First-principles data

Compound; Space group; Case; Method; Remark; Result
rutile TiO2; P42/mnm; vacancy-mediated Ga diffusion on the Ti sublattice, charge state -5; r²SCAN; The guest and the vacancy have formal charges of one sign, so they may repel, and be kept together only by the definition; "migration barrier (within the (0 0 1) plane) 1.54 eV; top of the highest hop in which the guest moves 1.54 eV; upper bound on the migration barrier (in all three dimensions) 1.62 eV"
fluorite-type CaF2; Fm-3m; interstitial In diffusion, charge state +3; HSE; "r2SCAN's barrier changed by -0.52 eV from the smaller supercell to the larger, so it may not be converged in the cell's size; In r2SCAN a form with the displaced host atom further from the guest, or the host further rearranged, lies up to 0.4 eV below the lowest compact form; The lowest form's or the saddle's largest moves, in the smaller cell and then in HSE06, add up to over 0.8 Å, so HSE06's value is less sure"; migration barrier (in all three dimensions) 2.17 eV